{"compound": "Sn2GeSiO8", "space_group": "Cmm2, orthorhombic", "system": "(010) biaxial strain, ε = +3%", "method": "DFT-PBE", "energy relative to the unstrained structure [meV per atom]": 29.42, "mean in-plane normal stress in the tension-positive convention [GPa]": 13.80}